Computed values

Formula, Space group, System, Method, Remark, Surface energy γ [J/m^2]
ScCrTeO6, No. 150, (01-11) surface plane, DFT-r2SCAN, may be polar, 1.35
lithium dihydrogen arsenate (LiH2AsO4), No. 33, (110) surface plane, DFT-r2SCAN, perhaps lowered by a distortion, 0.37
Mo6Fe7 μ phase, -, (02-21) surface plane, DFT-r2SCAN, -, 2.77
bismuth tin oxide (Bi12SnO20), No. 197, (111) surface plane, DFT-r2SCAN, -, 0.56